1. beta-Ga2O3 (C2/m), In on Ga's site next to a vacancy of Ga, charge -1, spin 1, on the Ga site with 4 O at a mean 1.84 Å and the Ga site with 6 O at a mean 2.00 Å, about Cs symmetry, nucleus: Ga with 6 O at 1.97 to 2.00 Å, part of the defect, 3.78 Å from the atom with the most spin: DD-PBE0 on HSE06 geometries ⁶⁹Ga quadrupolar coupling constant C$_Q$ 11.0 MHz, spin density integrated over the atom's Voronoi cell -0.001 electrons
2. wurtzite GaN (P63mc), Zn on Ga's site next to a vacancy of N, charge +1, spin 1/2, about Cs symmetry, nucleus: Ga with 4 N at 1.93 to 1.98 Å, 3.07 Å from the atom with the most spin, mean of 2 alike: DD-PBE0 on HSE06 geometries (remark: this charge is never the stable one) ⁶⁹Ga quadrupolar coupling constant C$_Q$ 10.0 MHz, spin density integrated over the atom's Voronoi cell 0.004 electrons